DFT results

Compound, Space group, Method, K0 [GPa]
tetragonal AlAg2BO4, "I-4, #82", MACE-MPA-0 (machine-learned potential), 134
Ag3SnSb, P21/m, GGA-PBEsol, 86
hexagonal Ga6Pd3NiCa, "P-6m2, #187", r²SCAN, 114
SrRuZnP, P4/nmm, GGA-PBEsol, 59